{"formula": "AlAuHf", "sg": "No. 187", "case": "neutral vacant aluminum site (Va_Al), 36-atom cell, from the pure elements", "xc": "WC", "remark": "doubtful: it includes the strain energy of another functional's geometry", "defect formation energy [eV]": 2.65}
{"formula": "InZn2Mg3(110) surface", "sg": "No. 123", "case": "6.9 Å film", "xc": "PBEsol", "remark": "doubtful", "density of states within about 0.2 eV of the Fermi level [states/eV per atom]": 0.353}
{"formula": "PtFe3(0001) surface", "sg": "No. 166", "case": "5.2 Å film", "xc": "PET-OMat-S (machine-learned potential)", "surface energy [J/m2]": 2.14}
{"formula": "BiSrO2Br(010) surface", "sg": "No. 11", "case": "4.2 Å film", "xc": "HSE06", "mean distance to the nearest neighbour [Å]": 2.321, "distance between the film's outermost nuclei [Å]": 2.826, "shortest distance between two atoms [Å]": 2.026}